Calculated properties

ωB97X-D3(BJ) run on gaseous Ru(OMe)3, name: trimethoxoruthenium finished: distance from central Ru to ligand O = 1.838 angstrom, angle O-Ru-O = 120 °
ωB97X-D3(BJ) run on gaseous RuOF2⁻, doublet, anion of: difluorooxoruthenium finished: ruthenium–oxygen distance = 1.655 angstrom, distance from central Ru to ligand F = 1.928 angstrom, angle F-Ru-F = 110 °, angle between the Ru–F and Ru–O bonds = 125 °
ωB97X-D3(BJ) run on gaseous RuO3, name: ruthenium trioxide finished: distance from central Ru to ligand O = 1.655 angstrom, angle O-Ru-O = 120 °
ωB97X-D3(BJ) run on gaseous Ru(acac), name: (acetylacetonato)ruthenium (remark: a ground state's spin is unsure) finished: distance from central Ru to ligand O = 1.961 angstrom, angle O-Ru-O = 99 °
ωB97X-D3(BJ) run on the product complex of the gas-phase reaction RuO4 + Si(OSiH3)3 → RuO3 + Si(O)(OSiH3)3, doublet; second reactant: a molecular model of an E′ centre, which is a threefold Si with an unpaired electron; surface modeled: silica finished: length of the Ru–O bond that is cleaved in the reaction = 1.84 angstrom, MBO of the Ru–O bond that breaks in the reaction = 0.87, Si–O separation for the bond created by the reaction = 1.67 angstrom, MBO of the Si–O bond that forms in the reaction = 1.01